{"compound": "rhombohedral GaInO3", "space_group": "R3m", "method": "LDA", "remark": "doubtful: it includes the strain energy of another functional's geometry", "formation energy [eV/atom]": -2.02}
{"compound": "TlGaBiI", "space_group": "P63mc", "method": "PBE", "formation energy [eV/atom]": -0.06}